We ran r²SCAN+D3(BJ) on a N_O center in BaW4O12 (space group Im-3m) (substitution level 1/24) and found that its density of electronic states g(E) within roughly 0.4 eV on either side of the Fermi level is 0.139 states/eV per atom.

When a neutral Te vacancy (site 2 of 2) in Cd5STe4 (space group I-4m2) (30-atom cell, from the pure elements) is calculated with GAM (remark: doubtful: it includes the strain energy of another functional's geometry), the formation energy E_f is 1.6 eV.

When a Rh_Zn× center in MgHf2Rh4Zn (space group R-3m) (supercell size: 32 atoms) is calculated with DFT (PBEsol) (remark: doubtful), the density of electronic states g(E) within roughly 0.4 eV on either side of the Fermi level is 0.374 states/eV per atom.

When a Bi_Mo center (site 1 of 2) in TaWMo2Se8 (space group Cm) (substitution level 1/4) is calculated with rVV10, the substitution energy is 4.3 eV.